Simulation summary

According to HSE06, Al<sub>3</sub>RuO<sub>6</sub> [C2, No. 5] has a B (HSE06) of 262 GPa, an elastic shear modulus μ at the HSE06 level of 152 GPa and a modulus of elasticity (HSE06) of 383 GPa.
At the r2SCAN level, Ba<sub>6</sub>Ca<sub>2</sub>Bi<sub>3</sub>AsSe<sub>2</sub> [C2, No. 5] shows a G of 15 GPa and a Young's modulus (Y) of 37 GPa.
According to r2SCAN, the (21-30) Re<sub>3</sub>Ir<sub>4</sub> surface [P6<sub>3</sub>/m, No. 176] has an E<sub>surf</sub> of 3.28 J/m^2.
According to r2SCAN, GdIn<sub>3</sub>Ga<sub>8</sub>ClF<sub>35</sub> [P1, No. 1] has a calculated energy gap of 4.16 eV.
At the r2SCAN level, V<sub>4</sub>CoNi<sub>3</sub>Cu<sub>4</sub> [P2/m, No. 10] shows a heat of formation of -0.07 eV atom⁻¹.
At the B3LYP level, Sn12Ge11OsO48 [Cmmm] shows a calculated E<sub>g</sub>^SOC of 1.76 eV, a density ρ of 6.68 g cm⁻³ and a decomposition energy (negative if stable) of 79 meV/atom.
According to r2SCAN+rVV10, InAl<sub>2</sub>Sb<sub>3</sub> [Cmc2<sub>1</sub>, No. 36] has a density ρ of 4.80 g cm⁻³, a decomposition energy (negative if stable) of 7 meV/atom and a cohesive energy (E<sub>coh</sub>) of 3.31 eV atom⁻¹.
According to r2SCAN, AlTi<sub>9</sub>N<sub>12</sub> [C2/m, No. 12] has a bulk elastic modulus of 246 GPa.